## BeO(11-20)/PbTe(110)
r2SCAN+rVV10 with HSE06 band edges results
valence band offset of the film with respect to the substrate: -3.79 eV

## LaRh2(110)/SiC(110) [F-43m] contact
r2SCAN+rVV10 with HSE06 band edges results
remark: this method failed a lab check: a barrier's change between two metals on one substrate
ΦBn: 0.82 eV
ΦBp: 1.40 eV

## CuAu3(110) on top of Na2S(111)
r2SCAN+rVV10 results
remark: this method failed a lab check: work of separation
work of interfacial separation: 1.16 J m-2

## IrGe(001) on top of InGa3N4(010) [wurtzite (11-20)]
r2SCAN+rVV10 results
remark: this method failed a lab check: work of separation
work of interfacial separation: 2.27 J m-2

## Fd-3m La2Hf2O7(110) on R-3c LaAlO3(10-14)
r2SCAN+rVV10 with HSE06 band edges results
valence band offset of the film with respect to the substrate: 0.12 eV
conduction band offset of the film with respect to the substrate: 0.78 eV

## crystalline Mo3Zr gate electrode on a-Al2O3, with 7 interfacial O atoms per nm²
r2SCAN with HSE06 band edges results
remark: a learned potential made the glass; doubtful
ΦBp: 4.061 eV

## Hf(10-11) on top of Fe(110)
r2SCAN+rVV10 results
work of interfacial separation: 4.49 J m-2
shortest interatomic distance across the interface: 2.54 Å
contact potential difference Φ(film) − Φ(substrate): -0.81 eV

## InAlAs (In fraction 0.125)–SiGe (Ge fraction 0.875) heterointerface, coherently strained to (110)-oriented Ge
HSE06 with spin–orbit coupling results
valence band offset of the first layer with respect to the second layer: -0.982 eV
calculated bandgap of the first layer: 1.811 eV
calculated bandgap of the second layer: 0.767 eV